| compound | symmetry | system | functional | remark | result |
|---|---|---|---|---|---|
| w-Al0.67Sc0.33N(0001) capacitor (Pt(111) electrodes, shorted, V = 0) | - | 8 cation planes thick, ordered alloy with zigzag chains of the rarer cation, fcc Pt strained to fit the film, abrupt single-domain model, with Al in place of all the outermost cations at its top interface, polarized away from the top interface | TASK on r2SCAN+rVV10 geometries | not checked against measurements | shift in the top-electrode electron injection barrier, referenced to the stoichiometric interface 0.11 eV |
| I substituting for one Ta atom at a depth of 0.8 Å in Si-terminated TaSi2(10-12) | - | I shifts off the site during geometry optimization | RPBE on rescaled rev-vdW-DF2 geometries | the same calculation in rev-vdW-DF2 missed its lab check on pure metals; a host atom moved far off its site | reaction energy for substituting I for Ta, consuming HI(g) and yielding ½ H2(g) and Ta(s) 1.17 eV |
| β-Si3N4(0001) with 6.0 Si-H and 6.0 NH per nm² | - | reaction aniline → NHPh* + H* (by N-H scission, opening one of the surface's Si-N bonds), 1.50 nm² cell, gas at 10 Pa | transition-state theory on ωB97M-V//r2SCAN+rVV10 | r2SCAN+rVV10 missed its lab check on sticking probabilities; the product can fall back, so it assumes a further step that takes 1 s; with estimated vibrations | log10 of the net rate per site in s⁻¹ at 150 °C, for this reaction in the absence of competing ones -26.4; log10 of the net rate per site in s⁻¹ at 250 °C, for this reaction in the absence of competing ones -24.0; log10 of the net rate per site in s⁻¹ at 350 °C, for this reaction in the absence of competing ones -22.3; log10 of the net rate per site in s⁻¹ at 450 °C, for this reaction in the absence of competing ones -21.1 |
| InGaZnO4 | P2/m | Pt on Ga's site, Ga and Zn ordered in rows, charge +2, spin 1/2, about C1 symmetry, nucleus: In with 6 O at 2.13 to 2.25 Å, 3.68 Å from the atom with the most spin | r2SCAN on HSE06 geometries | the sign means little, as η is near 1 | ¹¹⁵In nuclear quadrupole coupling constant 149 MHz |